First-principles data

According to r2SCAN meta-GGA, a Ga atom (bonded to 5 O; 3.52 Å from the defect) at interstitial H (charge -1; as H on metal; nearest metals Zn at 1.6 Å, Zn at 1.8 Å, Zn at 2.9 Å, In at 3.3 Å and Ga at 3.5 Å) in amorphous In-Ga-Zn oxide (In:Ga:Zn = 1:2:1) (remark: such values missed their lab check; a learned potential made the glass; usually not the lowest form at this charge; includes a lasting rearrangement of the glass) has a ⁷¹Ga QCC (C_Q) of -16.2 MHz and a quadrupolar asymmetry parameter η_Q of 0.68.

At the rev-vdW-DF2 level, the surface step AlH(CH₃)₂(ads) → AlH(CH₃)(ads) + CH₃(ads) on Al/Rh-terminated RhAl(110) with a preadsorbed PF₃ coverage of 3.0 nm⁻² (simulation cell of 1.01 nm² in the surface plane) (remark: this method missed its lab check on clean surfaces' barriers; the layer rearranges into a higher form than its reference, and a lower one may exist; the clean surface's value is doubtful) shows a ΔE_TS relative to the clean surface (gas-phase reference for both) of 0.28 eV.

According to LAK on r2SCAN geometries, an O atom (bonded to 3 In and 1 Ga; 2.77 Å from the defect) at an O vacancy holding one H (charge -1; as H on metal; the missing O was bonded to 3 In and 1 Ga; nearest metals In at 2.1 Å, In at 2.2 Å, Ga at 2.5 Å, In at 2.7 Å and In at 3.6 Å) in amorphous indium gallium oxide with an atomic In:Ga ratio of 3:1 (remark: such values missed their lab check; a learned potential made the glass; it may ionize in a larger cell; metals trap two of the electrons, and in HSE06 such forms are almost never as stable as charge +1) has a ¹⁷O QCC (C_Q) of 3.76 MHz.

According to r2SCAN meta-GGA, N on O's site next to N on O's site in monoclinic HfO2 in P21/c (on the O site with 3 Hf neighbours at a mean 2.08 Å and the O site with 3 Hf neighbours at a mean 2.08 Å, net spin 0 μB at charge 0 and 1 μB at charge -1, in a metastable form at charge -1) (remark: it has rearranged away from the named sites; one charge is never the lowest (negative U); such barriers missed their lab check, and real ones can be far lower) has a classical barrier for electron capture at charge state 0 (configuration-coordinate diagram) of 0.09 eV.

According to RPBE//rev-vdW-DF2, the reaction N2O* → N2* + O* on Ir(111) precovered with 1.9 (Cp) per nm² (1.61 nm² cell) (remark: the layer rearranges into a lower form than its reference; the layer has a lower arrangement that the search missed; counts from the reactant's rearranged layer; the top may be too high, as its layer is in a higher form than the reactant's; the reactant is unbound in this method, so this means little) has a forward activation barrier from the adsorbed reactant of 0.01 eV.

According to RPBE//rev-vdW-DF2, CH2 adsorbed on Ru/Si-terminated CsCl-type RuSi(110) precovered with 8.2 CH3 per nm² (simulation cell of 0.97 nm² in the surface plane) (remark: the same calculation in rev-vdW-DF2 missed its lab check on clean surfaces; the surface itself rearranges) has an energy of formation from CH₄(g) and H₂(g) of 2.38 eV and a ΔΔE_ads vs. clean surface (positive = weaker binding) of 0.54 eV.

At the r2SCAN molecular dynamics level, the recoil ejection of Ga from the surface of bare GaSb(110) (kick along the outward normal to the Ga atom, which has 3 Ga-Sb bonds to the surface and lies 0.77 Å below the highest atom, 1.58 nm² cell at 0 K, one trajectory after a recoil of 5.505 eV) shows a height gained by the gallium atom after 121.84 fs of 3.58 Å, a height gained by the gallium atom after 143.61 fs of 4.02 Å, a height gained by the gallium atom after 173.87 fs of 4.55 Å and a height gained by the gallium atom after 208.25 fs of 5.08 Å.

At the HSE06 hybrid DFT level, interstitial H near the interface of Si₃N₄ on the polar faces of Al₀.₂₅Ga₀.₇₅N (in amorphous Si₃N₄, 0.1 Å from interface 2 with N-face Al₀.₂₅Ga₀.₇₅N(0001̄), bonded to 1 N in charge state +1 and to 1 Si in charge state -1) (remark: one site in one model) shows a spin-only total magnetic moment of the supercell, charge state -1 of 0.00 μ_B, a length of the shortest bond formed by the H atom, with Si, charge state -1 of 1.466 Å and a partial charge of the hydrogen atom from intrinsic atomic orbitals, charge state -1 of -0.15 e.

According to PBEsol on r2SCAN geometries, the recoil ejection of MoF from the surface of monolayer MoS₂ with F substituting for S at 8.6 per nm² (outward normal kick, whole MoF moiety with shared ligands, anchored by 3 Mo-S, 2 Mo-F and 2 F-Mo bonds, Mo 1.90 Å below the highest atom, 1.40 nm² cell, 0 K) (remark: not checked against measurements) has a single-point removal energy of neutral MoF with no geometry optimization of 10.86 eV.

At the HSE06 hybrid DFT level, the carbon-fluorine pair (CSi–FC) in 4H-carborundum (on h-site Si and k-site C, then h-site C and h-site Si after taking an electron, spin moment 1 μB for charge -2 and 0 μB for charge -3, metastable state at charge -3) (remark: one charge is never the lowest (negative U); such values missed their lab check) shows an E_rel (q = -2, from the q = -3 geometry) of 0.45 eV, a S_HR in charge state -2, from the geometry of charge state -3 of 9.8, an effective vibrational quantum ħΩ at charge -2 along the generalized coordinate Q between charge states -2 and -3 of 40 meV, an E_rel (q = -3, from the q = -2 geometry) of 0.47 eV, a S_HR in charge state -3, from the geometry of charge state -2 of 11 and an effective vibrational quantum ħΩ at charge -3 along the generalized coordinate Q between charge states -2 and -3 of 38 meV.

According to r2SCAN meta-GGA, a gadolinium atom occupying a gallium lattice site (GdGa) in Al1 Ga3 P4 in P4̄3m, No. 215 (chemically ordered alloy) has a distance between Gd and its nearest neighbor P in the 0 charge state of 2.66 Å and an off-centre displacement of the Gd atom at charge 0 of 0.05 Å.

At the r2SCAN+rVV10 level, a-Si₂N₂O bearing 1.7 NH₂, 3.4 OH and 3.4 NH nm⁻², after adsorption of 3.4 HF nm⁻² (lateral cell area of 1.18 nm²) (remark: a rebuilt layer, which a real surface needn't reach; one patch of a glass that a learned potential made; the starting surface has a lower form) shows a Q_Bader (mean) of added H bound to 1 N of 0.42 e and a mean H-N bond length for added H bonded to 1 N of 1.013 Å.

At the ωB97X-D3(BJ) level, gaseous Mg(SiMe3)Cl (name: chloro(trimethylsilyl)magnesium) shows a R_Mg–Si of 2.558 Å, a R_Mg–Cl of 2.199 Å and a Cl-Mg-Si bond angle of 179 deg.

At the DFT (PBEsol) level, a fluorine interstitial (Fᵢ) in rhombohedral perovskite lanthanum aluminium oxide (in the energetically most favorable arrangement on its migration route) (remark: rough, as the host's stress is far from linear; depends on the cell's size; a rival form or path lies close; not checked against measurements) shows a minimum principal component of the elastic dipole tensor, charge state +1, Fermi level at the valence band maximum (positive for expansion) of 7.2 eV, an elastic dipole tensor, middle principal component, q = +1, E_F at VBM, positive if the defect expands the lattice of 16.5 eV and a largest elastic dipole eigenvalue at charge +1, Fermi energy at the valence-band maximum (positive if the lattice expands) of 26.5 eV.

At the PBEsol on HSE06 geometries level, the silicon-titanium pair (SiGa–TiGa) in beta-gallium sesquioxide (charge +1, spin 1/2, on the Ga site with 4 O at a mean 1.84 Å and the Ga site with 6 O at a mean 2.00 Å, about Cs symmetry, nucleus: O with 2 Ga at 1.82 to 1.93 Å and 1 Ti at 2.00 Å, 2.0 Å from the atom with the most spin, mean of 2 alike) shows a Fermi contact hyperfine coupling a_iso of ¹⁷O of 1.29 MHz, an anisotropic part b of the ¹⁷O hyperfine interaction (A∥ = a_iso + 2b) of -1.77 MHz, a C_Q(¹⁷O) of -3.67 MHz and a spin density integrated over the atom's Voronoi cell of 0.013 electrons.

At the r2SCAN meta-GGA level, an O vacancy holding one H (charge 0; as H on metal; the missing O was bonded to 3 In; nearest metals In at 2.1 Å, In at 2.2 Å, In at 2.8 Å, In at 2.9 Å and In at 3.5 Å) in amorphous indium zinc oxide with an atomic In:Zn ratio of 2:1 (remark: not checked against measurements; a learned potential made the glass; the structure isn't a minimum in HSE06; this form is never the stable one in HSE06) shows a standard deviation of the full EPR spectrum due to In, Ga and H hyperfine splittings of 254.7 mT, a standard deviation of the full EPR spectrum due to In, Ga and H hyperfine splittings excluding the largest-contributing nucleus of 171.6 mT and a spin PR (fraction of the ~170-atom supercell) of 0.055.